## oxygen vacancy (V_O) in the vicinity of the HfO2/Si(001) interface, 0.3 Å into the amorphous HfO2 from interface 1, the upper (001) face of Si against HfO2, at a site bonded to 1 Hf + 2 Si
r2SCAN results
remark: one site in one model; one charge is only metastable; the defect moves or rebonds away from this site; a nearby site is lower; the same calculation in HSE06 missed its lab check
+1/0 trap level above the silicon valence band edge: -0.45 eV

## interstitial H near the Si(111)/SiO2 interface, 9.0 Å into the Si from interface 2, bonded to 2 Si at charge +1, bonded to 1 Si at charge -1
HSE06 results
remark: one site in one model; this method missed its lab check
+1/-1 trap level above the silicon valence band edge: 0.81 eV
energy from the +1/-1 defect level up to the conduction band minimum of silicon: 0.32 eV
Et − Ev (+1/-1), a-SiO2: 4.46 eV
depth of the (+1/-1) defect level below the conduction band edge of amorphous SiO2: 3.02 eV